Sn$_8$Ge$_7$Si (P3m1, no. 156) by r2SCAN+SOC (remark: doubtful) -> density of states within about 0.4 eV of the Fermi level 0.121 states/eV per atom
Rh$_3$Pt (I4/mmm, no. 139), neutral interstitial oxygen, 32-atom cell by SOGGA -> density of states within about 0.4 eV of the Fermi level 1.436 states/eV per atom
CoNi$_3$Cu$_4$ (Cmm2, no. 35), neutral copper monovacancy (site 3 of 3), 32-atom cell by r2SCAN+rVV10 -> density of states within about 0.4 eV of the Fermi level 0.842 states/eV per atom, spin polarisation near the Fermi level -59.35 %, net spin moment of the cell 14.07 μB, largest spin moment on one atom 2.039 μB
TaMo$_4$CN$_4$ (P3m1, no. 156), neutral tantalum-on-molybdenum antisite defect (site 1 of 4), 40-atom cell by DFT (PBEsol) -> density of states within about 0.4 eV of the Fermi level 0.374 states/eV per atom
NbIr$_3$ (Pm-3m, no. 221) by hybrid DFT (HSE06) -> density of states within about 0.4 eV of the Fermi level 0.253 states/eV per atom
Mg2LaSi2 (P4/mmm), Zn substituting for Si, 1 in 16 by DFT (r2SCAN) -> density of states within about 0.4 eV of the Fermi level 0.320 states/eV per atom
Sc$_4$BiSe$_2$ (P2$_1$/m, no. 11), antimony-for-bismuth substitution, 1 in 4 by DFT (r2SCAN) -> density of states within about 0.4 eV of the Fermi level 0.617 states/eV per atom
Cr23C6-type Co$_{23}$B$_6$, antimony-for-cobalt substitution (next to 3 B), 1 in 23 by DFT (PBEsol) -> density of states within about 0.4 eV of the Fermi level 1.092 states/eV per atom, spin polarisation near the Fermi level -49.20 %, net spin moment of the cell 24.77 μB, largest spin moment on one atom 1.996 μB
MgAg$_5$Ga$_6$ (C2/m, no. 12), neutral magnesium-on-gallium antisite defect (site 2 of 2), 36-atom cell by DFT (PBEsol) -> density of states within about 0.4 eV of the Fermi level 0.329 states/eV per atom
Nb$_3$Se$_4$ (P6$_3$/m, no. 176) by optB86b-vdW -> density of states within about 0.4 eV of the Fermi level 0.460 states/eV per atom
MgLa$_3$O (Pm-3m, no. 221) by TASK -> density of states within about 0.4 eV of the Fermi level 0.708 states/eV per atom
Ti$_6$PtNiSi$_8$ (Pm, no. 6), neutral titanium monovacancy (site 3 of 6), 32-atom cell by SCAN+rVV10 -> density of states within about 0.4 eV of the Fermi level 0.551 states/eV per atom
epsilon carbide (Fe$_3$C) by DFT (LDA) -> density of states within about 0.4 eV of the Fermi level 0.914 states/eV per atom, spin polarisation near the Fermi level -28.94 %, largest spin moment on one atom 1.830 μB
NbRu$_3$ (I4/mmm, no. 139), cobalt-for-ruthenium substitution (site 2 of 2), 1 in 24 by DFT (PBEsol) -> density of states within about 0.4 eV of the Fermi level 1.056 states/eV per atom
Fe$_2$IrCo$_2$NiGa$_2$ (P-4m2, no. 115), copper-for-nickel substitution, 1 in 4 by DFT (PBEsol) -> density of states within about 0.4 eV of the Fermi level 0.785 states/eV per atom, spin polarisation near the Fermi level -50.44 %, largest spin moment on one atom 2.843 μB
Ir$_4$Si$_5$ (P2$_1$/m, no. 11), tin-for-iridium substitution (next to 3 Ir and 7 Si), 1 in 16 by DFT (r2SCAN) -> density of states within about 0.4 eV of the Fermi level 0.179 states/eV per atom